First-principles data

Al2SSe2 [I41md]; PBEsol; B0 28 GPa
Zr2MnIr2NiAl2 [P-4m2]; PBEsol; V/N 15 Å3/atom
Zr3Nb3Ir2 [Pmm2]; PET-MAD-S 1.6 (machine-learned potential); enthalpy of formation -0.5 eV atom⁻¹
MnFe [Pm-3m]; PBEsol; V/N 11 Å3/atom